compound; symmetry; functional; result
CoMnPN3; Cc; HSE06; calculated minimum direct band gap 3.03 eV
hexagonal Be2Rh3U; P6/mmm; PBE; "site magnetic moment (max.) 1.90 μ_B; saturation magnetic polarisation Js 0.27 T; absolute DOS spin polarization at EF 57 %; E(lowest non-FM order) − E(FM) 16 meV per magnetic atom"
tetragonal Lu2Ge2O7; -; HSE06; heat of formation -2.68 eV atom⁻¹
orthorhombic BiCuCs2; Cmcm; r²SCAN; cell volume per atom 42.6 Å^3/atom